3R-MoSeS in R3m by r²SCAN+rVV10 -> formation energy -0.87 eV per atom
K2 Si1 Te4 Zn1 in C2 by HSE -> theoretical band gap 2.23 eV
Co4 Mn1 P1 in Pmn2_1 by r²SCAN -> volume 11.4 Å³ per atom
Ba1 F6 Hg1 Tl2 in R-3 by r²SCANh -> magnetic moment 0.00 μB per atom
Li8Fe2Pd9 in P-3m1 by r²SCAN -> density 7.17 g/cm³, energy above competing phases 32 meV/atom, cohesive energy 3.43 eV/atom, states at Fermi level 0.37 per eV per atom
Gd4C2OSe in R-3m by r²SCAN (remark: the magnetic order is undecided) -> magnetic moment 0.00 μB per atom
F2 Na1 Nb1 O2 in P2_1/c by r²SCAN -> magnetic moment 0.00 μB per atom
Ba2 Ge2 O1 S6 Zn1 in P-42_1m by r²SCAN -> formation energy -1.47 eV per atom
Ba1 Sb2 Zn2 in Pnma by HSE -> theoretical least direct gap 0.22 eV
SrLu2O2F4 in Aea2 by r²SCAN+rVV10 -> theoretical band gap 5.14 eV
Al2 Mg5 Po3 Se5 in Cm by HSE -> theoretical least direct gap 2.48 eV
IrTcF8 in C2/c by r²SCAN -> magnetic moment 0.00 μB per atom
K1 N1 O3 in P-42_1m by GGA-PBE -> theoretical band gap 3.15 eV
Al2 F1 O5 Ta1 in C2/m by HSE -> theoretical band gap 5.71 eV
B2 K1 O6 P1 in Cc by r²SCAN -> volume 11.2 Å³ per atom
Na1 S4 Tl3 in I422 by r²SCAN -> density 6.30 g/cm³, energy above competing phases 38 meV/atom, cohesive energy 2.87 eV/atom